Simulation summary

Calculations on a Zn substitutional on Al next to a Si substitutional on Al in sapphire (Al2O3) (charge +1, spin 1/2, about C1 symmetry, nucleus: Al with 6 O at 1.85 to 1.97 Å, 1.86 Å from the atom with the most spin) with DFT-HSE06 (remark: the isotropic part lacks core polarization) yield an isotropic ²⁷Al HFCC of -11.1 MHz and a ²⁷Al dipolar hyperfine coupling b (A∥ = a_iso + 2b) of -0.43 MHz.

With DFT-HSE06, we obtain for a Sc substitutional on Al next to a Ca substitutional on Al in AlN (charge 0, spin 1/2, about C1 symmetry, nucleus: Al with 4 N at 1.86 to 1.90 Å, 1.9 Å from the atom with the most spin) (remark: the isotropic part lacks core polarization) an isotropic ²⁷Al HFCC of -27.5 MHz and a ²⁷Al dipolar hyperfine coupling b (A∥ = a_iso + 2b) of 0.83 MHz.